When Pd₃AgAu₁₂ (P4/mmm, tetragonal) is calculated with r2SCAN, the unscreened plasma energy of free electrons is 7.06 eV, the plasmonic quality −ε1/ε2 at 633 nm is 0.56, the sunlight absorbed by an opaque piece is 31 %, the daylight through a 10 nm film is 33 %, the width of hyperbolic range is 0.00 eV and the mean interband ε2 from 800 to 2500 nm is 14.
We ran r2SCAN on La₃Pt₂Sn₄ (C2/m, monoclinic) and found that its unscreened plasma energy of free electrons is 2.69 eV, its least unscreened plasma energy over polarisations is 2.12 eV, its lowest plasmon is 12.90 eV, its sunlight absorbed by an opaque piece is 48 %, its daylight through a 10 nm film is 27 % and its width of hyperbolic range is 0.00 eV.
We ran r2SCAN on Cu2Ge (P-62m) and found that its unscreened plasma energy of free electrons is 5.98 eV, its least unscreened plasma energy over polarisations is 5.67 eV, its lowest plasmon is 14.42 eV, its plasmonic quality −ε1/ε2 at 633 nm is 0.26, its sunlight absorbed by an opaque piece is 31 % and its daylight through a 10 nm film is 20 %.
We ran r2SCAN on Ta3Mo7 (C2/m) and found that its unscreened plasma energy of free electrons is 7.07 eV, its least unscreened plasma energy over polarisations is 6.80 eV, its lowest plasmon is 11.44 eV, its plasmonic quality −ε1/ε2 at 633 nm is 0.06, its sunlight absorbed by an opaque piece is 34 % and its daylight through a 10 nm film is 17 %.
We ran r2SCAN on CaYPdGa (Amm2, orthorhombic) and found that its unscreened plasma energy of free electrons is 3.57 eV, its least unscreened plasma energy over polarisations is 3.16 eV, its lowest plasmon is 11.82 eV, its plasmonic quality −ε1/ε2 at 633 nm is 0.57, its sunlight absorbed by an opaque piece is 38 % and its daylight through a 10 nm film is 34 %.
We ran r2SCAN on ScMgAu₂Si₂ (P6̄m2, hexagonal) and found that its unscreened plasma energy of free electrons is 4.49 eV, its least unscreened plasma energy over polarisations is 4.09 eV, its lowest plasmon is 16.68 eV, its sunlight absorbed by an opaque piece is 50 %, its daylight through a 10 nm film is 23 % and its width of hyperbolic range is 0.00 eV.
We ran r2SCAN on Ti3CNS (P-3m1) and found that its unscreened plasma energy of free electrons is 2.87 eV, its least unscreened plasma energy over polarisations is 2.73 eV, its lowest plasmon is 20.16 eV, its plasmonic quality −ε1/ε2 at 633 nm is 0.64, its sunlight absorbed by an opaque piece is 40 % and its daylight through a 10 nm film is 39 %.
We ran r²SCAN+rVV10 on CaScSb (I4/mmm, tetragonal) and found that its unscreened plasma energy of free electrons is 2.40 eV, its least unscreened plasma energy over polarisations is 1.16 eV, its lowest plasmon is 13.46 eV, its sunlight absorbed by an opaque piece is 65 %, its daylight through a 10 nm film is 49 % and its width of hyperbolic range is 0.09 eV.
We ran r2SCAN on SmNiGa₂ (Cmmm, orthorhombic) and found that its unscreened plasma energy of free electrons is 4.78 eV, its least unscreened plasma energy over polarisations is 2.43 eV, its lowest plasmon is 14.09 eV, its plasmonic quality −ε1/ε2 at 633 nm is 0.27, its sunlight absorbed by an opaque piece is 43 % and its daylight through a 10 nm film is 37 %.
We ran r2SCAN on CaRhIrGe₂ (I4̄m2, tetragonal) and found that its unscreened plasma energy of free electrons is 4.34 eV, its least unscreened plasma energy over polarisations is 3.82 eV, its lowest plasmon is 14.94 eV, its sunlight absorbed by an opaque piece is 49 %, its daylight through a 10 nm film is 31 % and its width of hyperbolic range is 0.00 eV.
When HfPt₇Ge₂ (I4/mmm, tetragonal) is calculated with r2SCAN, the unscreened plasma energy of free electrons is 4.26 eV, the least unscreened plasma energy over polarisations is 3.87 eV, the lowest plasmon is 21.15 eV, the sunlight absorbed by an opaque piece is 44 %, the daylight through a 10 nm film is 14 % and the width of hyperbolic range is 0.00 eV.
We ran r2SCAN on CaCu₂Al₂ (P4/nmm, tetragonal) and found that its unscreened plasma energy of free electrons is 5.87 eV, its least unscreened plasma energy over polarisations is 4.77 eV, its lowest plasmon is 12.97 eV, its plasmonic quality −ε1/ε2 at 633 nm is 1.2, its sunlight absorbed by an opaque piece is 25 % and its daylight through a 10 nm film is 37 %.
When Ni₈Al (I4/mmm, tetragonal) is calculated with r2SCAN, the unscreened plasma energy of free electrons is 5.53 eV, the least unscreened plasma energy over polarisations is 5.47 eV, the plasmonic quality −ε1/ε2 at 633 nm is 0.46, the sunlight absorbed by an opaque piece is 30 %, the daylight through a 10 nm film is 21 % and the mean interband ε2 from 800 to 2500 nm is 42.
We ran r2SCAN on Ca₄Ag₃Ga (Pmm2, orthorhombic) and found that its unscreened plasma energy of free electrons is 3.55 eV, its least unscreened plasma energy over polarisations is 3.00 eV, its lowest plasmon is 10.34 eV, its plasmonic quality −ε1/ε2 at 633 nm is 0.95, its sunlight absorbed by an opaque piece is 31 % and its daylight through a 10 nm film is 42 %.
When Ca₂Rh₃P₂ (C2/m, monoclinic) is calculated with r2SCAN, the unscreened plasma energy of free electrons is 3.41 eV, the least unscreened plasma energy over polarisations is 1.82 eV, the lowest plasmon is 17.17 eV, the plasmonic quality −ε1/ε2 at 633 nm is 0.04, the sunlight absorbed by an opaque piece is 46 % and the daylight through a 10 nm film is 34 %.
We ran r2SCAN on Mg2IrSn (P63/mmc) and found that its unscreened plasma energy of free electrons is 4.88 eV, its least unscreened plasma energy over polarisations is 2.43 eV, its lowest plasmon is 14.59 eV, its plasmonic quality −ε1/ε2 at 633 nm is 0.04, its sunlight absorbed by an opaque piece is 49 % and its daylight through a 10 nm film is 36 %.
When Sr2PtAuIn4 (Amm2) is calculated with r2SCAN, the unscreened plasma energy of free electrons is 4.34 eV, the least unscreened plasma energy over polarisations is 3.74 eV, the lowest plasmon is 10.95 eV, the sunlight absorbed by an opaque piece is 41 %, the daylight through a 10 nm film is 24 % and the width of hyperbolic range is 0.00 eV.
When Ru5AlSi4 (P4/mmm) is calculated with r2SCAN, the unscreened plasma energy of free electrons is 5.48 eV, the least unscreened plasma energy over polarisations is 4.66 eV, the sunlight absorbed by an opaque piece is 48 %, the daylight through a 10 nm film is 38 % and the mean interband ε2 from 800 to 2500 nm is 9.9.
When V₃AuN (Pm3̄m, cubic) is calculated with r2SCAN, the unscreened plasma energy of free electrons is 3.00 eV, the lowest plasmon is 11.91 eV, the sunlight absorbed by an opaque piece is 45 %, the daylight through a 10 nm film is 18 % and the mean interband ε2 from 800 to 2500 nm is 30.
We ran r2SCAN on Pr4C2Cl5 (Immm) and found that its unscreened plasma energy of free electrons is 1.97 eV, its least unscreened plasma energy over polarisations is 0.40 eV, its lowest plasmon is 1.22 eV, its width of clear window above plasmon is 0.49 eV, its sunlight absorbed by an opaque piece is 70 % and its daylight through a 10 nm film is 53 %.
When Ta₂W₃Mo₂ (R3̄m, rhombohedral) is calculated with r2SCAN, the unscreened plasma energy of free electrons is 6.16 eV, the least unscreened plasma energy over polarisations is 5.76 eV, the lowest plasmon is 15.36 eV, the plasmonic quality −ε1/ε2 at 633 nm is 0.07, the sunlight absorbed by an opaque piece is 36 % and the daylight through a 10 nm film is 18 %.
When LaZn₂AlGe (P4/nmm, tetragonal) is calculated with r2SCAN, the unscreened plasma energy of free electrons is 3.23 eV, the least unscreened plasma energy over polarisations is 2.74 eV, the lowest plasmon is 13.57 eV, the sunlight absorbed by an opaque piece is 42 %, the daylight through a 10 nm film is 19 % and the width of hyperbolic range is 0.00 eV.
When W3Al (Pm-3n) is calculated with r2SCAN, the unscreened plasma energy of free electrons is 4.75 eV, the lowest plasmon is 22.51 eV, the sunlight absorbed by an opaque piece is 42 %, the daylight through a 10 nm film is 14 % and the mean interband ε2 from 800 to 2500 nm is 32.
We ran r2SCAN on ordered Ba₀.₅Ca₀.₅Pt (P6̄m2, hexagonal) and found that its unscreened plasma energy of free electrons is 2.19 eV, its least unscreened plasma energy over polarisations is 1.90 eV, its lowest plasmon is 7.40 eV, its sunlight absorbed by an opaque piece is 57 %, its daylight through a 10 nm film is 59 % and its width of hyperbolic range is 0.00 eV.